Computed values

Crystal & Symmetry & Case & Theory & Remark & Result \\
\hline
HfO2 & Pca21 & W on Hf's site, net spin 2 μB at charge -2 and 1 μB at charge -3 & HISS & one charge is never the lowest (negative U); such values missed their lab check & emission width at 0 K (hole capture at charge -3) 0.43 eV \\
bare Mo(110) surface & - & loss peak (mostly the scissor of CH2 bonded to C and three Mo) in the infrared difference spectrum (after less before, reacting groups only, field normal to the surface, 20 cm-1 line width) of the step Et* → CH2=CH2* + H* (earlier: Et is adsorbed alone), 1.1 nm² cell & r²SCAN+rVV10 & such values missed their lab check in r2SCAN+rVV10; the product may have lower forms & harmonic wavenumber 1313 cm-1 \\
a Ga dangling bond (backed by three As) near the interface of HfO2 on GaAs(110) & - & 1.0 Å into the GaAs from interface 2, the lower (110) face of GaAs against HfO2, total charge 0, reaction: Ga• + H2O → Ga-OH + H & HISS & one path at one site in one model; the dangling bond's spin starts on another atom; the released atom ends up bonded, not free; the reactants have a lower arrangement; not checked against measurements & energy of the initial state relative to the neutral dangling bond alone and H2O in the gas 0.10 eV \\
a 2-atom Mn cluster on bare NiAl(110) & - & lowest flat-lying form & r²SCAN+rVV10 & - & shortest Mn-Mn distance within the cluster 3.08 Å; shortest distance to a surface Ni atom 2.39 Å; net Bader charge on the cluster 0.80 e; net Hirshfeld spin moment on the cluster 9.4 μB; adhesion energy against the free cluster frozen in this shape (positive if bound) 5.56 eV \\
amorphous Si2N2O & - & reaction Si-N + HCl → Si-Cl + H-N of one molecule with one Si-N bond, at one 1.87 Å bond picked for a low product, with the attacked Si bonded to 1 O and 3 N, and the leaving N to 3 Si at angles of 89° and 153° to the bond, in the product & r²SCAN+rVV10 & a learned potential made the glass & Bader charge of the attacked Si 3.09 e; Bader charge of the leaving N -2.01 e; Bader charge of the molecule's Cl -0.78 e; Bader charge of the transferred H 0.46 e \\
(101)-oriented alpha-cristobalite SiO2 with 4.9 Q3 Si-OH surface sites per nm² & - & band of the bend of OH bonded to Si (the 3rd highest in wavenumber of 3 such; one mode per cell) at the reacting site before the step Ge-O-H* + Hf(NMe2)4 → Ge-O-Hf(NMe2)3* + HNMe2 (earlier: GeCl4 binds at O-H and loses Cl as HCl, then H2O replaces the grafted group's Cl with OH, releasing HCl (three times)), 1.6 nm² cell & r²SCAN+rVV10 & not checked against measurements & infrared intensity (per cell, field normal to the surface) 37 km/mol \\
cubic dysprosium sesquioxide & - & interstitial Pd atom (Pd_{i}) & r²SCAN with HSE06 band edges & a further charge may be stable; a lower state may be missing & highest stable charge 4 e; lowest stable charge -2 e \\
SiH3CH3* dissociation to CH3* and SiH3* on the Si-terminated Mo3Si(110) surface at a precoverage of 8.9 Cl nm⁻² & - & 1.35 nm² cell & RPBE//rev-vdW-DF2 & not checked against measurements; the layer rearranges into a higher form than its reference, and a lower one may exist & reaction energy (each species adsorbed separately) 3.12 eV \\
pristine Cu(111) & - & surface Cu atom (bonded to 9 Cu, and to W of the adsorbate; 0.1 Å above the adsorbate-free surface's top heavy atom; one of 3 alike) beside the adsorbed product of the step WCl4* → WCl3* + Cl* (earlier: WCl5 dissociates at its bond to Cl), coverage 1.14 per nm² & PBEsol ΔSCF on r²SCAN+rVV10 geometries & its lab check passed, but had no case like this; the product may have lower forms & core-level Cu 2p3/2 binding energy (from the Fermi level, calibrated to one measured line) 932.59 eV; core-level Cu 2p3/2 binding-energy shift (relative to the substrate's own line) -0.22 eV \\
β-Si3N4(0001) with 6.0 OH and 6.0 NH per nm² & - & band of the bend of NH bonded to two Si (the higher in wavenumber of 2 such; one mode per cell) at the reacting site before the step O-H* + SiMe3(NMe2) → O-SiMe3* + HNMe2, 1.5 nm² cell & PBEsol & such values missed their lab check in r2SCAN+rVV10 & harmonic wavenumber 1164 cm-1 \\
ZrF4 bulk & C2/c & etch reaction ZrF4(s) + 3 H2O(g) → ZrF(OH)3(g) + 3 HF(g) & HSE06-D3(BJ)//r²SCAN+rVV10 & only r2SCAN+rVV10 has a lab check's verdict & overall reaction energy per atom removed 3.88 eV \\
wurtzite AlN & P63mc & Zn on Al's site next to Zr on Al's site, charge +1, spin 1/2, about Cs symmetry, nucleus: Zn with 4 N at 1.96 to 2.18 Å, part of the defect, 2.18 Å from the atom with the most spin & PBEsol on HSE06 geometries & the isotropic part lacks core polarization & isotropic ⁶⁷Zn hyperfine coupling a -20.1 MHz; axial ⁶⁷Zn hyperfine coupling b (A∥ = a + 2b) 8.35 MHz \\
additional Br atom in a-Ti35Si22N43 & - & in one cell, at the most stable site, with nearby atoms Ti 2.57, Ti 2.61, Ti 2.70, Ti 2.73, N 2.76, Ti 2.87, N 2.92 Å away, without zero-point energy & RPBE on rescaled r²SCAN geometries & not checked against measurements; the glass itself settled at a site, which makes this unsure; a most stable site has a host atom moved to another place, and a lower one may have been missed; a learned potential made the glass & solution energy at the most stable site (per atom, from Br2 gas) 0.12 eV \\
zinc-blende GaSb & F-43m & K on Ga's site & r²SCAN+rVV10 with HSE06 band edges & an unsure finite-size correction; a charge may not be stable & zero phonon line (hole capture at charge -2) 0.45 eV \\
non-crystalline Ga-Zn oxide of metal composition Ga:Zn = 5:1 & - & Ga atom (bonded to 4 O; 2.06 Å from the defect) at an O vacancy with two H 2.7 and 4.2 Å away (charge +2; as one H on metal and a hydroxyl; the missing O was bonded to 3 Ga; the metals nearest to the vacant site are Ga at 2.0 Å, Ga at 2.1 Å, Ga at 2.4 Å, Ga at 2.8 Å and Ga at 3.4 Å) & LAK on r²SCAN geometries & such values missed their lab check; a learned potential made the glass & quadrupole coupling C_Q of ⁷¹Ga 18.3 MHz \\
N2* → 2 N* on Al/Ru-terminated RuAl(110) & - & - & r²SCAN+rVV10//rev-vdW-DF2 & not checked against measurements; the slab's lower magnetic state isn't used & reaction energy (each species adsorbed separately) -1.14 eV \\
baddeleyite (zirconium(IV) oxide) & - & Sc–H complex (Sc_{Zr}–H_{i}), in its lowest form at each charge & HSE06 & the pair may not be bound; not checked against measurements & transition level above valence band (0/-2) 4.30 eV; pressure coefficient of the transition level's height above the valence band (0/-2) 11 meV/GPa; pressure coefficient of the transition level's depth below the conduction band (0/-2) -15 meV/GPa \\
amorphous phase of In-Ga-Zn-O with 1:4:1 cation stoichiometry & - & O atom (bonded to 3 Ga; 3.39 Å from the defect) at interstitial H (charge -1; as a hydroxyl; nearest metals Ga at 2.4 Å, Zn at 2.4 Å, Ga at 2.5 Å, Ga at 2.5 Å and In at 2.8 Å) & r2SCAN & such values missed their lab check; a learned potential made the glass; metals trap two of the electrons, and in HSE06 such forms are almost never as stable as charge +1 & quadrupole coupling C_Q of ¹⁷O 5.05 MHz; field-gradient asymmetry η 0.25 \\
a shorted capacitor of polar (Pca21) Hf0.5Zr0.5O2 (111) between Ru(0001) electrodes & - & 6 cation planes thick, ordered alloy, hcp Ru strained to fit the film, abrupt single-domain model, polarization counted from cubic fluorite, with Pt in place of the metal of the electrode's first plane at its top interface, polarized toward the top interface & RPBE on r²SCAN+rVV10 geometries & not checked against measurements & out-of-plane electric field in the film (negative if it opposes the polarization) 1.7 MV/cm \\
InAlP2 & P-4m2 & interstitial As & r2SCAN & - & Bader charge of the As atom (defect charge +3) 0.35 e; Bader charge of the As atom (defect charge +1) -0.18 e; Bader charge of the As atom (defect charge 0) -0.81 e; Bader charge of the As atom (defect charge -1) -1.04 e \\
Ru(0001), with a quarter layer of O in hcp hollows (2×2) & - & surface Ru atom (bonded to O and 9 Ru, and to Ni of the adsorbate; 1.1 Å below the adsorbate-free surface's top heavy atom; one of 3 alike) beside intact adsorbed NiCp2, coverage 0.99 per nm² & r²SCAN ΔSCF on r²SCAN+rVV10 geometries & its lab check passed, but had no case like this; partly dissociated, with a bond stretched by over 18% & core-level Ru 3d5/2 binding energy (from the Fermi level, calibrated to one measured line) 280.09 eV; core-level Ru 3d5/2 binding-energy shift (relative to the substrate's own line) 0.10 eV; initial-state part of the Ru 3d5/2 shift (relative to the substrate's own line) 0.12 eV; final-state (screening) part of the Ru 3d5/2 shift (relative to the substrate's own line) -0.02 eV \\
gaseous Mo(CO)4(NH3) & - & name: amminetetracarbonylmolybdenum & binary-encounter-Bethe (BEB) theory on G0W0 levels//ωB97X-D3(BJ) & not checked against measurements & electron-impact ionization rate coefficient (Maxwellian electrons, kT = 2 eV) 1.5e-15 m³/s; electron-impact ionization rate coefficient (Maxwellian electrons, kT = 3 eV) 7.8e-15 m³/s; electron-impact ionization rate coefficient (Maxwellian electrons, kT = 5 eV) 3.7e-14 m³/s; electron-impact ionization rate coefficient (Maxwellian electrons, kT = 10 eV) 1.6e-13 m³/s \\
SiH3Cl adsorbed on Si-terminated NiSi2(111) precovered with 15.6 Ni per nm² & - & 1.15 nm² cell & RPBE//rev-vdW-DF2 & the same calculation in rev-vdW-DF2 missed its lab check on clean surfaces; it binds differently on the clean surface & change in adsorption energy from the clean surface (positive if weaker) -1.03 eV \\
zinc-blende AlAs & F-43m & Ge on As's site, charge +1, 2 unpaired electrons & PBEsol & rough, as its electronic state depends on the k-points; sensitive to a small gap between the defect's levels & on-site force constant of Ge (softest direction) 6.8 eV/Å²; on-site force constant of Ge (intermediate direction) 6.8 eV/Å²; on-site force constant of Ge (stiffest direction) 10.1 eV/Å² \\